DFT results

GaN(10-10) terminated by one OH per top Ga and one H per top N, loaded with 2.0 HCl/nm², surface unit cell of 0.99 nm² by HSE06//r2SCAN+rVV10 => ΔE_vac vs. the unmodified surface (referenced to the potential deep in the slab) 0.40 eV